| Formula | Space group | Case | Functional | E<sub>vac</sub> − E<sub>F</sub> [eV] |
|---|---|---|---|---|
| (011) Y<sub>3</sub>Cu<sub>4</sub>Si<sub>4</sub> surface | #71 | - | r2SCAN | 3.67 |
| Ta3Be2Si | Cmcm | (010) surface | r2SCAN | 3.56 |
| (151) Sm<sub>3</sub>Si<sub>2</sub>B<sub>12</sub> surface | #65 | - | r2SCAN | 3.84 |
| AuScHf2N2 | P63/mmc | (10-10) surface | LDA | 3.79 |
| Pt2ZrAl | P63/mmc | (10-12) surface | PBEsol | 4.24 |
| HoErOsB6 | Pbam | (231) surface | r2SCAN+rVV10 | 4.01 |
| (001) Ti<sub>2</sub>IrPd<sub>2</sub> surface | #139 | - | r2SCAN | 4.72 |
| (001) Y<sub>5</sub>Ag<sub>2</sub> surface | #15 | - | r2SCAN | 3.23 |